Computed values

TiNi2Ga (space group P4/mmm); PBEsol; elastic Debye temperature: 381.5 K
Zr10MnW (space group P-1); PBEsol; elastic Debye temperature: 265.5 K
Ba4BiTe2I (space group I4/mmm); PBEsol; elastic Debye temperature: 159.4 K
PtAgTlF6 (space group No. 149); r2SCAN; elastic Debye temperature: 112.7 K
BeSiAs2 (space group No. 38); r2SCAN; elastic Debye temperature: 473.6 K
InCuCo (space group No. 107); BEEF-vdW; elastic Debye temperature: 294.8 K
Mg4Ta2O9 (space group P-3); MACE-MPA-0 (machine-learned potential) (remark: doubtful); elastic Debye temperature: 456.4 K
CO (space group No. 225); LDA; elastic Debye temperature: 1014 K; vs experimental value: CO (α, Pa-3): Debye temperature 103.3 K (calorimetric, low-temperature limit)
HfScP2 (space group No. 166); PBEsol; elastic Debye temperature: 438.3 K
β-HgS; vdW-DF3-opt1; elastic Debye temperature: 151.8 K; vs experimental value: HgS (phase not stated): Debye temperature 152 K (calorimetric, extrapolated to 0 K)
AlPt2Cd (space group No. 123); PBEsol; elastic Debye temperature: 262.3 K
Al8N7As (space group No. 42); PET-OMAD-S+D3(BJ) (machine-learned potential); elastic Debye temperature: 742.4 K